* triclinic H1 I1 O6 Sr2 (space group P1): r2SCAN V/N 13.2 A^3/atom